- trigonal Li$_3$Lu$_2$ScS$_6$ (P$\bar{3}$1m): r²SCAN lowest optical phonon frequency at Γ (imaginary shown as negative) 74.67 cm-1, orientationally averaged electronic relative permittivity ε$_r$,∞ 5.733, long-wavelength index of refraction (isotropic average) 2.394, extraordinary minus ordinary refractive index -0.272
- Rh2O3(II)-type gallium oxide, [001] axis strained uniaxially by -2%: DFT-LDA computed band gap 2.55 eV [experimental value: unstrained Ga2O3 (β, C2/m): band gap 4.7 eV (approximate)]
- rhombohedral cesium hexafluoroiodate(V) (CsIF$_6$) (R$\bar{3}$), +1% (10$\bar{1}$0) biaxial strain: r²SCAN strain-induced change in total energy 0.344 meV/atom, average in-plane stress (σ$_{xx}$ + σ$_{yy}$)/2 (tensile > 0) 0.286 GPa
- tetragonal Ta$_3$Cr (P4/mmm), (100) biaxial strain, ε$_∥$ = +2%, ε$_⊥$ = 0: r²SCAN mean density of states in a window of roughly ±0.2 eV centred on E$_F$ 1.232 states/eV per atom, average v$_F$ 4.108 10⁵ m/s, strain-induced change in total energy 17.26 meV/atom, average in-plane stress (σ$_{xx}$ + σ$_{yy}$)/2 (tensile > 0) 8.209 GPa
- triclinic ZnInAlSeTe$_3$ (P1): GGA-PBEsol enthalpy of formation -0.43 eV/atom
- tetragonal NaAlS$_2$ (I$\bar{4}$2d): PBEsol+SOC computed direct band gap 3.531 eV
- Ti3ReAu2 (P4/mmm): HSE mean density of states in a window of roughly ±0.2 eV centred on E$_F$ 0.444 states/eV per atom, near-E$_F$ spin polarization 3.90 %, Hill-averaged shear modulus G$_H$ 71.02 GPa, polycrystalline Young's modulus (Hill) 184.8 GPa, C$_{11}$ 274.2 GPa, C$_{12}$ 130.3 GPa
- tetragonal TaRhNiAu (I$\bar{4}$m2): HSE mean density of states in a window of roughly ±0.2 eV centred on E$_F$ 0.297 states/eV per atom, average v$_F$ 6.493 10⁵ m/s
- InAl3P4 (P3m1), +4.5% shear strain between [0001] and [1-100]: GGA-PBEsol (remark: without LO-TO splitting) highest optical phonon frequency at Γ 450 cm-1
- trigonal TiNi$_2$P$_2$ (P$\bar{3}$m1): GGA-PBEsol (remark: doubtful: the average over energy may be far from the value at the Fermi level itself, and can even change the other way) mean density of states in a window of roughly ±0.2 eV centred on E$_F$ 0.790 states/eV per atom
- monoclinic Hf$_3$Zn$_2$CdGa$_6$ (C2/m): GGA-PBEsol enthalpy of formation -0.38 eV/atom
- orthorhombic Zn$_3$ScS$_4$ (Cmmm), fixed Mg$_3$ScS$_4$ cell: r²SCAN ρ(300 K) 46.6 μΩ-cm
- orthorhombic CsRbAgSb (Ama2): HSE lattice constant a 6.757 Å, lattice constant b 8.562 Å, unit-cell parameter c 11.38 Å, ρ$_{calc}$ 4.521 g/cm3, nearest-neighbor distance averaged over all atoms 3.272 Å, average distance from Rb to its 15 nearest neighbors 4.163 Å
- tetragonal CaYSb (P4/nmm): HSE (remark: doubtful: it includes the strain energy of another functional's geometry) enthalpy of formation -0.95 eV/atom
- hexagonal Y$_3$AgAl$_3$Ge$_2$ (P$\bar{6}$2m): HSE03 mean density of states in a window of roughly ±0.2 eV centred on E$_F$ 0.380 states/eV per atom
- zinc-blende beryllium telluride: PBEsol on HSE06 bands+SOC one-third of the trace of the electron mobility tensor at 300 K 377.4 cm²/Vs, μ$_e$ along the stress axis at 300 K 377.4 cm²/Vs, mean transverse electron mobility (⊥ to the loading axis, 300 K) 377.4 cm²/Vs, μ$_p$ at 300 K (isotropic average) 508.8 cm²/Vs, μ$_p$ (∥ stress, 300 K) 508.8 cm²/Vs, average μ$_h$ normal to the stress axis at 300 K 508.8 cm²/Vs [experimental value: hole mobility 20 cm²/(V s) (zincblende, 298 K)]